## TiCoBi in F-43m
GGA-PBEsol results
remark: without LO-TO splitting
highest optical phonon frequency at Γ: 241 1/cm

## MoRu2Ni in P4/mmm
HSE03 results
remark: without LO-TO splitting
highest optical phonon frequency at Γ: 238 1/cm

## TaSe2 in R-3m, uniaxial [11-20] strain of -0.75%
HSE06+D3(BJ) results
remark: without LO-TO splitting
highest optical phonon frequency at Γ: 291 1/cm

## In2B5N6P in R3m
r²SCAN results
remark: without LO-TO splitting
highest optical phonon frequency at Γ: 1267 1/cm

## Hg3ZnSe3Te in Pm
optPBE-vdW results
remark: without LO-TO splitting
highest optical phonon frequency at Γ: 195 1/cm

## La3YS6 in P3m1
r²SCAN results
remark: without LO-TO splitting
highest optical phonon frequency at Γ: 292 1/cm

## Ti6Nb4CoPd in I4/mmm, ε_biax = +1.5% in the (110) plane, all other strains zero
MACE-MPA-0 (machine-learned potential) results
remark: without LO-TO splitting
highest optical phonon frequency at Γ: 228 1/cm

## Sc4LiCu in Cmmm
PET-OMat-S (machine-learned potential) results
remark: without LO-TO splitting
highest optical phonon frequency at Γ: 371 1/cm

## TiRh4Pt in F-43m
GGA-PBEsol results
remark: without LO-TO splitting
highest optical phonon frequency at Γ: 376 1/cm

## TaV2MoO6 in R3, at a pressure of 5 GPa
r²SCAN results
remark: doubtful; without LO-TO splitting
highest optical phonon frequency at Γ: 706 1/cm

## Hf2CrN in Immm, using the Hf2TiN cell parameters
r²SCAN results
remark: without LO-TO splitting
highest optical phonon frequency at Γ: 592 1/cm

## Li2InI3 in P-4m2, at a pressure of 4 GPa
r2SCAN+D3(BJ)-ATM results
remark: without LO-TO splitting
highest optical phonon frequency at Γ: 436 1/cm